compound, space group, case, functional, remark, result
BaMgAl, C2/m, -, DFT-r2SCAN, -, Vzz(Ba) 4.81 ×10²¹ V/m²; (Vxx − Vyy)/Vzz at the Ba site 0.86; magnitude of the Ba quadrupole coupling constant 27.4 MHz; maximum barium nuclear quadrupole resonance (NQR) frequency 15.3 MHz; Vzz(Mg) 0.71 ×10²¹ V/m²; (Vxx − Vyy)/Vzz at the Mg site 0.98
KHoS2, R-3m, -, r2SCAN+rVV10 shifted to the HSE06 gap, 4f levels left out, lowest photon energy with direct absorption coefficient α_dir ≥ 1 μm⁻¹ 4.03 eV; calculated excess of the optical onset over the energy gap 0.79 eV; lowest photon energy with direct absorption coefficient α_dir ≥ 10 μm⁻¹ 4.10 eV; α_dir(589 nm) 0.00 per μm; maximum theoretical PV efficiency for a 0.5-micrometer-thick absorber (direct absorption only) 0.0 %
CuScSb2S5, Cmc21, -, r2SCAN+rVV10, -, K/μ 1.41; longitudinal sound velocity vL 3.86 km s⁻¹; transverse acoustic velocity 2.33 km s⁻¹; average acoustic velocity 2.57 km s⁻¹; Debye temperature (ΘD) 273 K; minimum lattice thermal conductivity κ_min 0.60 W m-1 K-1
CaMg3Pd, Cmmm, -, DFT-r2SCAN, -, CIE 1976 lightness 89; CIE 1976 a* coordinate 0.00; b* value 4; C* 4
Sr2Ag3Al, Cm, -, DFT-r2SCAN, -, formation energy per atom -0.27 eV/atom
K3Mn2Cl7, I4/mmm, -, r2SCAN+U+rVV10, -, in-plane (ab) electron effective mass 2.7 m₀
KUO3, Pm-3m, -, DFT-HSE06, -, calculated band gap Eg 3.76 eV
CaCr4O8, R-3m, -, r2SCAN+U, -, reflectivity at 450 nm 13 %; reflectivity at 550 nm 9 %; reflectivity at 633 nm 10 %; reflectivity at 650 nm 10 %
LiEuGe2, Pnma, -, DFT-r2SCAN, -, shear modulus G 38.5 GPa; modulus of elasticity 90.6 GPa; Poisson coefficient 0.18; ρ 5.87 g/cm3; bulk modulus 45.3 GPa; elastic anisotropy (universal index) 0.45
BaGe3, P63/mmc, -, DFT-r2SCAN, -, worst-axis resistivity scaling figure of merit ρ0 × λ 48.3 ×10⁻¹⁶ Ω m²
GdI4, C2/m, 155Gd Mössbauer spectrum, r2SCAN+rVV10, -, Gd IS (vs. SmPd3 source) 0.53 mm/s; Gd Mössbauer quadrupole coupling constant e²qQ 0.33 mm/s; Vzz(Gd) 0.74 ×10²¹ V/m²; (Vxx − Vyy)/Vzz at the Gd site 0.74
Ba5Bi2, C2/c, -, r2SCAN+rVV10 shifted to the HSE06 gap, -, index of refraction at 589 nm for light polarized 24° from the c-axis 3.01; refractive index nb at 589 nm 3.09; RI at 589 nm (vibration direction 16° from a) 3.48
dirhenium decachloride (ReCl5), P21/c, -, r2SCAN+rVV10, -, avg. Bader charge (Re) 1.95 e; avg. Bader charge (Cl) -0.39 e
Ti2CuGe2, C2/m, -, DFT-r2SCAN, -, reflectivity at 450 nm 46 %; reflectivity at 550 nm 48 %; reflectivity at 633 nm 49 %; reflectivity at 650 nm 50 %
Sc5Ni2Ir, I4/mcm, -, DFT-r2SCAN, -, average Bader volume per Sc atom 12.3 Å³; average Bader volume per Ni atom 23.4 Å³; average Bader volume per Ir atom 39.5 Å³
CaRh2P2, I4/mmm, -, DFT-r2SCAN, -, real part of the dielectric constant at a wavelength of 633 nm -0.51; ε2 at 633 nm 18
Pb2FePuO8, Cmmm, -, DFT-HSE06, -, calculated band gap Eg 2.29 eV
CaMg10Ag2, Fmmm, -, DFT-r2SCAN, -, Vzz(Ca) 0.30 ×10²¹ V/m²; (Vxx − Vyy)/Vzz at the Ca site 0.20; magnitude of the Ca quadrupole coupling constant 0.295 MHz; maximum calcium nuclear quadrupole resonance (NQR) frequency 0.063 MHz; Vzz(Ag) -4.02 ×10²¹ V/m²; (Vxx − Vyy)/Vzz at the Ag site 0.32
Ti6Rh5Cu, Immm, -, DFT-r2SCAN, -, Vzz(Cu) 2.99 ×10²¹ V/m²; (Vxx − Vyy)/Vzz at the Cu site 0.03; magnitude of the Cu quadrupole coupling constant 15.9 MHz; maximum copper nuclear quadrupole resonance (NQR) frequency 7.95 MHz
FrAmTe2, R-3m, -, r2SCAN+rVV10, -, avg. Bader charge (Fr) 0.76 e; avg. Bader charge (Am) 1.51 e; avg. Bader charge (Te) -1.13 e
Li2PbPaBr8, P-1, -, r2SCAN+rVV10, -, calculated Eg (direct) 1.20 eV; calculated fundamental gap including spin–orbit effects 1.02 eV
CsKPdBr4, Pmmm, -, DFT-HSE06, -, calculated Eg (direct) 2.63 eV; calculated fundamental gap including spin–orbit effects 2.54 eV
ordered Sr2.5Ca0.5Zn2, P4/mmm, -, DFT-r2SCAN, -, energy width ΔE of the hyperbolic window 0.00 eV; average interband ε₂ between 800 and 2500 nm 29
K2SrCd2Se4, C2/m, -, DFT-HSE06, -, calculated band gap Eg 2.12 eV